Calculated properties

Formula, Symmetry, Case, Method, Result
VTaCB, "P6̄m2, no. 187", -, MACE-MPA-0 (machine-learned potential), frequency of the lowest Γ-point optical mode (negative values denote imaginary frequencies) 182.8 cm-1
LaYSbTe, R3m, -, r²SCAN, a-axis length 4.491 Å; c 22.10 Å; theoretical density 6.157 g/cm^3; mean nearest-neighbour (NN) spacing 3.128 Å
BaRhO6I, P312, +6.75% shear strain between [11-20] and [0001], HISS+SOC, theoretical direct band gap 4.456 eV
orthorhombic WP, -, -, GAM, frequency of the lowest Γ-point optical mode (negative values denote imaginary frequencies) 146.7 cm-1